With DFT-PBEsol, we obtain for trigonal Al₄GaFe₇ (101̄0) (P3̄m1) (10.5 Å film) an E_surf of 2.45 J/m2. Calculations on the (11-20) surface of GaB3N3P (P3m1) (4.3 Å film) with optPBE-vdW (remark: doubtful: it includes the strain energy of another functional's geometry) yield an E_surf of 0.74 J/m2. With DFT-PBEsol, we obtain for orthorhombic Pd₃La₃Ge (010) (Imm2) (10.8 Å film) an E_surf of 1.14 J/m2. With SevenNet-l3i5 (machine-learned potential), we obtain for tetragonal CuRh (110) (I4₁/amd) (11.7 Å film) an E_surf of 1.72 J/m2. With DFT-PBEsol, we obtain for the (010) surface of Ag2Al (Cm) (8.7 Å film) an E_surf of 1.17 J/m2. With DFT (LDA), we obtain for orthorhombic ZnZr₂Si (010) (Amm2) (9.5 Å film) (remark: doubtful: it includes the strain energy of another functional's geometry) an E_surf of 2.35 J/m2. With PET-OMat-S (machine-learned potential), we obtain for trigonal NbHf₃C₂Si₂ (112̄0) (P3m1) (6.4 Å film) an E_surf of 1.96 J/m2. Calculations on rhombohedral ZnPt₄Hf₂Mg (101̄0) (R3̄m) (3.9 Å film) with DFT (r2SCAN) yield an E_surf of 1.66 J/m2. Calculations on tetragonal Ba₄As₂O (100) (I4mm) (7.6 Å film) with DFT (r2SCAN) yield an E_surf of 0.66 J/m2. With MACE-MPA-0 (machine-learned potential), we obtain for the (10-11) surface of Ta6Co7 (R-3m) (8.2 Å film) an E_surf of 2.77 J/m2. With MS1, we obtain for monoclinic MnMgRbCl₆ (100) (C2) (13.0 Å film) (remark: doubtful: it includes the strain energy of another functional's geometry) an E_surf of 0.12 J/m2. Calculations on the (110) surface of MgSc2Hf (P4/mmm) (11.3 Å film) with hybrid DFT (HSE06) (remark: doubtful: it includes the strain energy of another functional's geometry) yield an E_surf of 1.32 J/m2. With rVV10+SOC, we obtain for cubic Fe₃As (111) (Pm3̄m) (4.1 Å film) (remark: doubtful: it includes the strain energy of another functional's geometry) an E_surf of 1.18 J/m2. With r2SCAN+SOC, we obtain for tetragonal Ag₂PdY₃ (110) (P4/mmm) (10.0 Å film) an E_surf of 1.07 J/m2. With hybrid DFT (HSE06), we obtain for the (11-20) surface of Cs2LiIrBr6 (P-3m1) (11.2 Å film) an E_surf of 0.14 J/m2. Calculations on the (110) surface of LaBiO2Se (P21/m) (10.3 Å film) with DFT (LDA) (remark: doubtful: it includes the strain energy of another functional's geometry) yield an E_surf of 0.67 J/m2. With PET-MAD-S 1.6 (machine-learned potential), we obtain for tetragonal Bi₂Sc₂Sr₂S (100) (I4/mmm) (12.2 Å film) an E_surf of 0.73 J/m2. Calculations on the (001) surface of SrH4N2 (I41/amd) (8.2 Å film) with optPBE-vdW yield an E_surf of 0.46 J/m2. Calculations on tetragonal SnCdRb₂Te₄ (100) (I4̄2m) (4.4 Å film) with DFT (r2SCAN) yield an E_surf of 0.20 J/m2. With MACE-MPA-0 (machine-learned potential), we obtain for cuprite Cu₂O (311) (7.6 Å film) an E_surf of 0.93 J/m2. Calculations on cubic InPtSr (001) (P2₁3) (14.0 Å film) with vdW-DF3-opt1 (remark: doubtful: it includes the strain energy of another functional's geometry) yield an E_surf of 0.85 J/m2. With hybrid DFT (HSE06), we obtain for cubic AuMgSb (110) (F4̄3m) (9.1 Å film) (remark: doubtful: it includes the strain energy of another functional's geometry) an E_surf of 0.66 J/m2. With r2SCAN+rVV10, we obtain for orthorhombic Ni₄Pt₃Fe (010) (Immm) (9.4 Å film) (remark: doubtful: it includes the strain energy of another functional's geometry) an E_surf of 2.67 J/m2. Calculations on orthorhombic PdYGe₂ (001) (Cmcm) (6.4 Å film) with DFT-PBEsol yield an E_surf of 1.14 J/m2.